reaction Ru(C6H6)(chd)* → Ru(chd)* + C6H6* on Ru(0001) precovered with 1.3 chd per nm², 1.59 nm² cell, chd: 1,3-cyclohexadiene by RPBE//rev-vdW-DF2 (remark: the search may have missed a lower arrangement of the layer; the path may rise further; any barrier to entering the layer is left out; only an estimate, as no saddle converged) → apparent activation barrier, referenced to the gas-phase reactant 2.21 eV
amorphous In-Ga-Zn oxide (In:Ga:Zn = 5:1:6), Zn atom (bonded to 4 O and 1 H; to 5 O without the defect; 1.87 Å from the defect) at interstitial H (charge -1; as H on metal; nearest metals In at 1.9 Å, Zn at 1.9 Å, Zn at 2.4 Å, In at 2.5 Å and Ga at 3.2 Å) by r²SCAN (remark: not checked against measurements; a learned potential made the glass; usually not the lowest form at this charge; without the cell's charged background, about 0.2 eV higher per unit of positive charge; with the core hole its sign may differ) → initial-state Zn 1s binding energy relative to the average for zinc in the defect-free film -0.11 eV, Zn 1s BE shift (initial state only, same atom, defective minus pristine) 0.19 eV
amorphous InGaZnO4 (a-InGaZnO4), O atom (bonded to 3 In and 1 Zn; 2.46 Å from the defect) at an O vacancy holding one H (charge -1; as H on metal; the missing O was bonded to 2 In and 1 Zn; nearest metals In at 2.0 Å, In at 2.1 Å, Zn at 2.4 Å, Ga at 2.8 Å and Ga at 2.9 Å) by r²SCAN (remark: not checked against measurements; a learned potential made the glass; metals trap two of the electrons, and in HSE06 such forms are almost never as stable as charge +1; without the cell's charged background, about 0.2 eV higher per unit of positive charge; with the core hole its sign may differ) → initial-state O 1s binding energy relative to the average for oxygen in the defect-free film -0.22 eV, O 1s BE shift (initial state only, same atom, defective minus pristine) -0.18 eV
Zr–O bond scission in ZrF3-OZr(OH)3, a molecular model of ZrO2, via acidic hydrolysis with H3O⁺ in water, reactants plus 3 explicit H2O, etchant conc. 1 M, hydrolysis route by ωB97M-V/SMD//B3LYP-D4 (remark: this method missed its lab check; includes the metal's uptake of water; the metal may hold too few waters; forms with a further bridge, which can be much lower, were left out) → ΔG of the reactant complex vs. separated reactants (25 °C) -120.6 kJ/mol, ΔGTS relative to the free reactants for Zr–O bond scission at 25 °C -68.0 kJ/mol, ΔG of the product complex vs. separated reactants (25 °C) -86.7 kJ/mol
loss of Cl⁻ from BClI on gas-phase electron attachment to leave neutral BI by ωB97M-V//ωB97X-D3(BJ) (remark: not checked against measurements) → reaction threshold energy from thermochemistry at 0 K 0.09 eV
hydrogenated amorphous Si network (H12Si108) in which 10% of the atoms are H, reaction Si-Si + H2 → Si-H + H-Si of one molecule with one Si-Si bond, attack on Si with 4 Si neighbours at one 2.37 Å bond chosen for a low-lying transition state, the departing Si having 4 Si neighbours at 84°, 121° and 131° to the bond by r2SCAN on r2SCAN+rVV10 geometries (remark: the same calculation in r2SCAN+rVV10 missed its lab check on reaction energies; a learned potential made the glass; some cells of the glass have a lower form) → E(product) − E(empty glass) − E(free molecule) 0.30 eV
rhombohedral Sb2Te3 (R-3m), Sn on Te's site, on the 6c site with 3 Sb neighbours at a mean 3.00 Å, with the pure elements as reservoirs by r2SCAN+rVV10 with HSE06 band edges (remark: an unsure finite-size correction; a lower state may be missing; not checked against measurements) → formation energy for EF in the middle of the band gap 0.58 eV, stable charge state q at midgap EF -2 e
amorphous In-Ga-Zn oxide (In:Ga:Zn = 3:1:2), In atom (bonded to 5 O; to 6 O without the defect; 2.26 Å from the defect) at an O vacancy holding one H (charge -1; as H on metal; the missing O was bonded to 2 In and 1 Ga; nearest metals In at 2.0 Å, In at 2.3 Å, Ga at 2.4 Å, Ga at 3.0 Å and Zn at 3.5 Å) by r²SCAN (remark: not checked against measurements; a learned potential made the glass; metals trap two of the electrons, and in HSE06 such forms are almost never as stable as charge +1; without the cell's charged background, about 0.2 eV higher per unit of positive charge; with the core hole its sign may differ) → initial-state In 1s binding energy relative to the average for indium in the defect-free film 0.16 eV, In 1s BE shift (initial state only, same atom, defective minus pristine) 0.06 eV
hydroxylated wurtzite ZnO(0001) with 5.6 bridging OH/nm², reaction O-ZnEt* + O3 → O-Zn(OOOEt)* (oxidant's insertion; following O-H* + ZnEt2 → O-ZnEt* + C2H6; the grafted Zn is bonded to one O and one OH of the surface), 1.08 nm² surface cell by r2SCAN+rVV10 (remark: the polar slab has an unscreened field) → ΔZPE of the transition state relative to the separated reactants -0.02 eV, zero-point vibrational energy (ZPVE) correction to the reaction energy of the product relative to the separated reactants 0.16 eV
the reaction CNH* → CN* + H* on Si-terminated C49-TiSi2(021) (axes a < c < b) by RPBE//rev-vdW-DF2 (remark: not checked against measurements) → ΔE_rxn (species adsorbed separately) -0.06 eV
bond-cleaving attack of HF, accompanied by HCl, on the Si–N bond of the Si3N4 cluster model Si(NH2)2(OH)-NHSiH3 in water, 3 more waters included explicitly, 1 mol dm⁻³ etchant with its components already associated, proceeds associatively by r2SCAN-D4/SMD//B3LYP-D4 (remark: this method missed its lab check; probably overstates the barrier, as another protonated group would leave first; ωB97M-V's Si-N barriers are far below those from measured etch rates) → effective activation Gibbs energy at 25 °C (maximum rise above the lowest preceding minimum, reactants included) 30.2 kJ/mol, log10 of the pseudo-first-order Eyring rate constant per bond in s⁻¹ at 25 °C and 1 mol/L preassociated etchant 7.5
Al(C2H5)F2* fragmentation step giving AlF2* + C2H5* on an IrAl(110) slab with an Al/Ir mixed termination by r2SCAN+rVV10//rev-vdW-DF2 (remark: the same calculation in rev-vdW-DF2 missed its lab check; the saddle has no imaginary mode on a rigid slab; an earlier saddle may be higher) → activation energy (Ea) relative to the adsorbed reactant state 0.06 eV, apparent activation barrier, referenced to the gas-phase reactant -2.34 eV